Calculated properties

According to r2SCAN+rVV10, a Si_i center in Hg2BeTe3 (space group Cmc21) has a binding energy of an extra silicon atom to the host lattice of -2.33 eV, an effective volume of one added silicon atom of 24.2 Å^3 and a change in total magnetization of the cell upon insertion of one Si atom of 0.00 Bohr magnetons.
At the r²SCAN level, the (110) surface of MgSn2O5 (space group Cmcm) shows a VBM depth below vacuum of 7.03 eV.